DFT results

## rutile SnO2 (P42/mnm)
LDA results
remark: without LO-TO splitting
highest zone-center phonon: 749 cm⁻¹
measured: highest zone-centre phonon = 777 cm⁻¹ (rutile, single crystal, B2g mode)